First-principles data

Ta2Rh9Cu (P4/mmm, No. 123)
functional: r²SCAN
interband part of Im ε(ω) at a photon energy of 3 eV: 25
interband part of Im ε(ω) at a photon energy of 5 eV: 8.1

HfAl8 (I4/mmm, No. 139)
functional: r²SCAN
interband part of Im ε(ω) at a photon energy of 0.5 eV: 199
interband part of Im ε(ω) at a photon energy of 0.75 eV: 132
interband part of Im ε(ω) at a photon energy of 1 eV: 99
interband part of Im ε(ω) at a photon energy of 1.25 eV: 70
interband part of Im ε(ω) at a photon energy of 1.5 eV: 49
interband part of Im ε(ω) at a photon energy of 2 eV: 36

Ca2Rh3Ge (R-3m, No. 166)
functional: r²SCAN
interband part of Im ε(ω) at a photon energy of 0.5 eV: 54
interband part of Im ε(ω) at a photon energy of 0.75 eV: 50
interband part of Im ε(ω) at a photon energy of 1 eV: 34
interband part of Im ε(ω) at a photon energy of 1.25 eV: 29
interband part of Im ε(ω) at a photon energy of 1.5 eV: 27
interband part of Im ε(ω) at a photon energy of 2 eV: 21

MgAg9Al2 (P4/mmm, No. 123)
functional: r²SCAN
interband part of Im ε(ω) at a photon energy of 3 eV: 7.8
interband part of Im ε(ω) at a photon energy of 5 eV: 3.7

Y2Ru5InB2 (P4/mbm, No. 127)
functional: r²SCAN
interband part of Im ε(ω) at a photon energy of 3 eV: 17
interband part of Im ε(ω) at a photon energy of 5 eV: 10

CaYIn2 (Fm-3m, No. 225)
functional: r²SCAN
interband part of Im ε(ω) at a photon energy of 0.5 eV: 21
interband part of Im ε(ω) at a photon energy of 0.75 eV: 20
interband part of Im ε(ω) at a photon energy of 1 eV: 17
interband part of Im ε(ω) at a photon energy of 1.25 eV: 18
interband part of Im ε(ω) at a photon energy of 1.5 eV: 19
interband part of Im ε(ω) at a photon energy of 2 eV: 29

Hf4GeP (P4/mcc, No. 124)
functional: r²SCAN
interband part of Im ε(ω) at a photon energy of 3 eV: 14
interband part of Im ε(ω) at a photon energy of 5 eV: 10

LaNiIn (Pnma)
functional: r²SCAN
interband part of Im ε(ω) at a photon energy of 3 eV: 15
interband part of Im ε(ω) at a photon energy of 5 eV: 5.6

Ti4InC2As (P-6m2, No. 187)
functional: r²SCAN
interband part of Im ε(ω) at a photon energy of 0.5 eV: 41
interband part of Im ε(ω) at a photon energy of 0.75 eV: 32
interband part of Im ε(ω) at a photon energy of 1 eV: 24
interband part of Im ε(ω) at a photon energy of 1.25 eV: 24
interband part of Im ε(ω) at a photon energy of 1.5 eV: 20
interband part of Im ε(ω) at a photon energy of 2 eV: 20

Ta3Co (Pm-3n)
functional: r²SCAN
interband part of Im ε(ω) at a photon energy of 3 eV: 16
interband part of Im ε(ω) at a photon energy of 5 eV: 8.4

Mg2Ag3Au3 (Immm, No. 71)
functional: r²SCAN
interband part of Im ε(ω) at a photon energy of 0.5 eV: 77
interband part of Im ε(ω) at a photon energy of 0.75 eV: 67
interband part of Im ε(ω) at a photon energy of 1 eV: 47
interband part of Im ε(ω) at a photon energy of 1.25 eV: 24
interband part of Im ε(ω) at a photon energy of 1.5 eV: 15
interband part of Im ε(ω) at a photon energy of 2 eV: 6.1

Nb2Fe3Ga (P63/mmc)
functional: r²SCAN
interband part of Im ε(ω) at a photon energy of 0.5 eV: 109
interband part of Im ε(ω) at a photon energy of 0.75 eV: 69
interband part of Im ε(ω) at a photon energy of 1 eV: 44
interband part of Im ε(ω) at a photon energy of 1.25 eV: 38
interband part of Im ε(ω) at a photon energy of 1.5 eV: 35
interband part of Im ε(ω) at a photon energy of 2 eV: 26

Ba2PtGe (P2_1/m, No. 11)
functional: r²SCAN
interband part of Im ε(ω) at a photon energy of 0.5 eV: 26
interband part of Im ε(ω) at a photon energy of 0.75 eV: 12
interband part of Im ε(ω) at a photon energy of 1 eV: 15
interband part of Im ε(ω) at a photon energy of 1.25 eV: 20
interband part of Im ε(ω) at a photon energy of 1.5 eV: 15
interband part of Im ε(ω) at a photon energy of 2 eV: 10

VMoNi (P4/nmm)
functional: r²SCAN
interband part of Im ε(ω) at a photon energy of 3 eV: 25
interband part of Im ε(ω) at a photon energy of 5 eV: 12

Mg4Ag3Ga4 (C2/m, No. 12)
functional: r²SCAN
interband part of Im ε(ω) at a photon energy of 3 eV: 10
interband part of Im ε(ω) at a photon energy of 5 eV: 2.6

Ti5BBi3 (P6_3/mcm, No. 193)
functional: r²SCAN
interband part of Im ε(ω) at a photon energy of 0.5 eV: 75
interband part of Im ε(ω) at a photon energy of 0.75 eV: 42
interband part of Im ε(ω) at a photon energy of 1 eV: 31
interband part of Im ε(ω) at a photon energy of 1.25 eV: 29
interband part of Im ε(ω) at a photon energy of 1.5 eV: 25
interband part of Im ε(ω) at a photon energy of 2 eV: 21